AlCo₈NbTi₂ (No. 69), +2% (001) biaxial strain, out-of-plane dimension fixed
functional: PET-OMAD-S (machine-learned potential)
strain energy: 13.08 meV per atom
mean in-plane stress σ∥ (positive = tensile): 8.745 GPa